First-principles data

Q: What does r2SCAN+rVV10 give for an isolated slab with 8 metal-atom layers built from bulk P21/c HfO2 in the (011) orientation (3 O_ads (peroxide)/37 Å² on each face) (remark: not checked against measurements)?
A: The expansion (+) or contraction (−) of the 1–2 cation layer spacing relative to bulk (numbering starts at the face with the higher vacuum level) is -0.8 %, the expansion (+) or contraction (−) of the 2–3 cation layer spacing relative to bulk (numbering starts at the face with the higher vacuum level) is -1.8 %, the expansion (+) or contraction (−) of the 3–4 cation layer spacing relative to bulk (numbering starts at the face with the higher vacuum level) is 0.7 %, the expansion (+) or contraction (−) of the 4–5 cation layer spacing relative to bulk (numbering starts at the face with the higher vacuum level) is -0.3 %, the expansion (+) or contraction (−) of the 5–6 cation layer spacing relative to bulk (numbering starts at the face with the higher vacuum level) is 2.5 % and the expansion (+) or contraction (−) of the 6–7 cation layer spacing relative to bulk (numbering starts at the face with the higher vacuum level) is -0.3 %.

Q: What does r2SCAN+rVV10 give for a vacuum-separated ZrO2 (101) slab containing 8 cation planes and constructed from the non-centrosymmetric orthorhombic structure (space group Pca2_1) (c-axis polarization, 3 NH3 added to each side of the slab, in-plane cell area 37 Å²) (remark: not checked against measurements; it may have no barrier to the lower form; only metastable)?
A: The bulk-referenced out-of-plane strain between cation planes 1 and 2 (labeled from the face with positive bound polarization charge) is -11.8 %, the bulk-referenced out-of-plane strain between cation planes 2 and 3 (labeled from the face with positive bound polarization charge) is 12.5 %, the bulk-referenced out-of-plane strain between cation planes 3 and 4 (labeled from the face with positive bound polarization charge) is -5.5 %, the bulk-referenced out-of-plane strain between cation planes 4 and 5 (labeled from the face with positive bound polarization charge) is 1.9 %, the bulk-referenced out-of-plane strain between cation planes 5 and 6 (labeled from the face with positive bound polarization charge) is 1.6 % and the bulk-referenced out-of-plane strain between cation planes 6 and 7 (labeled from the face with positive bound polarization charge) is 4.6 %.

Q: What does r2SCAN+rVV10 give for a vacuum-separated Hf0.5Zr0.5O2 (101) slab containing 5 cation planes and constructed from the tetragonal structure (space group P42/nmc) (indexed with a = 3.6 Å, b = 3.6 Å, c = 5.2 Å, Hf and Zr on alternating planes, each surface with 1 added O in peroxide form per 45 Å²) (remark: not checked against measurements)?
A: The relative change in interlayer spacing from the bulk value for cation layers 1 and 2 (layer 1 at the surface, mean of the two faces) is -1.8 % and the relative change in interlayer spacing from the bulk value for cation layers 2 and 3 (layer 1 at the surface, mean of the two faces) is -0.2 %.